First-principles data

- HfTaFe4 in F-43m, no. 216: r2SCAN+rVV10 N(E) within ~0.4 eV of EF 0.680 states/eV per atom, spin polarization near EF 0.73 %, maximum local spin moment 2.365 μ_B
- SrPtAl2 in R-3m, no. 166, neutral vacant Sr site, 32-atom host supercell: r2SCAN+rVV10 N(E) within ~0.4 eV of EF 0.448 states/eV per atom